* BiIn3Te6 (space group #62): r2SCAN+rVV10 net magnetic moment μ 0.00 μ_B/atom
* GaO2Y (space group #164): DFT-r2SCAN net magnetic moment μ 0.00 μ_B/atom